DFT results

formula; system; method; remark; vertical level above valence band of ZnO (charge 0 to +1) [eV]; relaxation energy after the vertical transition (charge 0 to +1) [eV]; mass-weighted displacement ΔQ between the charge states (+1/0) [amu^½ Å]
near-interface oxygen vacancy in the a-Al2O3/ZnO(11-20) stack; 5.3 Å into the amorphous Al2O3 from interface 1, at a site bonded to 3 Al; HSE06; "one site in one model; one charge is only metastable; not converged with the cell's size; this method missed its lab check; includes rebonding"; 0.87; 1.79; 7.3